Simulation summary

Calculations on Rb3Li2I5 (space group Immm, No. 71) with DFT (LDA) yield a calculated smallest direct gap of 3.217 eV.